[r2SCAN meta-GGA] Cu7Sn3 (C2/m), +3% uniaxial strain along [001]: longest distance from Sn to its first shell of neighbours = 3.056 Å, mean transverse strain = -1.480 %